Within DFT (LDA), GeSi2O6 (C2) (+2.4% uniaxial strain along [100]) is found to have an energy relative to the unstrained cell of 1.371 meV/atom and a uniaxial stress, positive in tension of 1.533 GPa.

B2 NiAl (Pm-3m) (+3.6% uniaxial strain along [001]) was studied in EAM (force field), where its energy relative to the unstrained cell equals 2.611 meV/atom and its uniaxial stress, positive in tension equals 2.013 GPa.

MnHgSe2 (Cm) (+3% uniaxial strain along [001], other dimensions held) was studied in SevenNet-0+D3(BJ) (machine-learned potential), where its energy relative to the unstrained cell equals 5.181 meV/atom and its uniaxial stress, positive in tension equals 2.086 GPa.

Sn3S4Se2 (P3m1) (+1.2% biaxial strain in the (0001) plane) was studied in LAK (remark: doubtful: it includes the strain energy of another functional's geometry), where its energy relative to the unstrained cell equals -2.975 meV/atom.